DFT results

crystal; symmetry; method; computed absorption onset energy minus bandgap [eV]; E_onset (direct absorption, α = 10/μm) [eV]; direct absorption coefficient at 589 nm [per μm]; ideal solar cell efficiency η (thickness L = 0.5 μm, direct absorption) [%]
At5CuLi4; #160; r2SCAN shifted to the HSE06 gap with spin–orbit coupling; 0.02; 4.20; 1.3; 20.1